α-cristobalite SiO2(101) with 4.9 single silanols per nm², surface O atom (bonded to H and Si, and to Al of the adsorbate; donating an H bond to O; level with the adsorbate-free surface's top heavy atom) beside intact adsorbed Al2Cl6, coverage 0.61 per nm²
functional: HSE06 ΔSCF on r2SCAN+rVV10 geometries
remark: its lab check passed, but had no case like this; partly dissociated, with a bond stretched by over 18%; at best metastable, as a reacted form is lower
O 1s binding energy (referenced to the vacuum level of the adsorbate-free surface, calibrated to one measured line): 540.40 eV
O 1s BE shift from the substrate signal: 2.45 eV

low-density a-InGaZnO4 (ρ = 5.53 g/cm³), O atom (neighbours In at 2.08 Å (which has 4 O), In at 2.18 Å (5 O), In at 2.28 Å (6 O), In at 2.33 Å (5 O); 2.65 Å from the defect) at an O vacancy (charge +2; the missing O was bonded to 3 In and 1 Ga; nearest metals In at 1.7 Å, Ga at 2.5 Å, In at 2.5 Å, In at 2.6 Å and Zn at 3.0 Å)
functional: HSE06 on r2SCAN geometries
remark: such values missed their lab check; a learned potential made the glass; includes a lasting rearrangement of the glass
C_Q (e²qQ/h) of ¹⁷O: -2.89 MHz
η (EFG): 0.59

bare Ru(0001) surface, reaction HfCp(OMe)3 → C8H13HfO3* + H* (by C-H scission; HfCp(OMe)3 = (cyclopentadienyl)trimethoxohafnium) at a full inhibitor layer of (dimethylamino)trimethylsilane (bound by SiMe3(NMe2) → SiC5H14N* + ½ H2; 1.9 per nm²), 1.57 nm² periodic slab, gas held at 10 Pa
functional: transition-state theory on rev-vdW-DF2//r2SCAN+rVV10
remark: not checked against measurements; the inhibitors move aside, over an unknown barrier; with estimated vibrations
Arrhenius activation energy of the reaction from the adsorbed state at 250 °C: 0.79 eV
log10(k/s⁻¹) from the adsorbed state at 250 °C: 0.7
log10 of the reverse rate constant in s⁻¹ at 250 °C: 5.3
log10 of the reaction probability at 250 °C: -16.7

the reaction HCOOH* → COOH* + H* on Mo(110) precovered with 7.1 F per nm², 1.12 nm² cell
functional: r2SCAN+rVV10//rev-vdW-DF2
remark: the same calculation in rev-vdW-DF2 missed its lab check on clean surfaces' barriers; the barrier may be too high, as the path starts above the reactants' lowest state; the layer rearranges into a higher form than its reference, and a lower one may exist
activation energy of the reverse reaction from the separately adsorbed products: 0.57 eV
difference in gas-referenced transition-state energy between the covered and clean surfaces (covered − clean): 0.13 eV

(2×1)-reconstructed Si(100) surface with each dimer capped by one OH and one H and all OH on the same side of the row, gain peak (mostly the N-C stretch of CH3 bonded to N; the lower in wavenumber of 2 such) in the infrared difference spectrum (after less before, reacting groups only, field normal to the surface, 20 cm-1 line width) of the step O-H* + Hf(NEtMe)4 → O-Hf(NEtMe)3* + HNEtMe, lateral cell size 1.2 nm²
functional: r2SCAN+rVV10
remark: the product may have lower forms
harmonic frequency ω: 1144 cm⁻¹

the Σ13 (510)[001] symmetric tilt grain boundary in fcc Ir
functional: r²SCAN
remark: this method missed its lab check
grain boundary energy: 1.893 J/m2
interfacial excess volume per unit area: 0.39 Å

β-Si3N4 (space group P63/m, No. 176), hafnium on the silicon site, charge -1, spin 1/2, about Cs symmetry, nucleus: Si with 4 N at 1.68 to 1.78 Å, 2.9 Å from the atom with the most spin, mean of 2 alike
functional: HSE06
remark: the isotropic part lacks core polarization
²⁹Si isotropic hf coupling (Axx + Ayy + Azz)/3: 1.44 MHz
axial component b of the ²⁹Si hyperfine tensor (A∥ = a + 2b): -6.45 MHz

a-HfO2 with an OH site density of 6.7 sites/nm², reaction O-H* + Hf(NMe2)4 → O-Hf(NMe2)3* + HNMe2 (Hf(NMe2)4 = tetrakis(dimethylamido)hafnium) at a full inhibitor layer of methanesulfonic acid (bound by MeSO3H + OH* → CH3SO3* + H2O; 4.2 per nm²), 1.19 nm² periodic slab, gas held at 10 Pa
functional: transition-state theory on rev-vdW-DF2//r2SCAN+rVV10
remark: not checked against measurements; a surface atom is drawn up, over an unknown barrier; from a constrained structure, not a true saddle; one patch of a glass that a learned potential made; the top may be a constrained point on the way into the layer; with estimated vibrations
Arrhenius activation energy of the reaction from the adsorbed state at 250 °C: 1.32 eV
log10(k/s⁻¹) from the adsorbed state at 250 °C: 0.4
log10 of the reaction probability at 250 °C: -19.0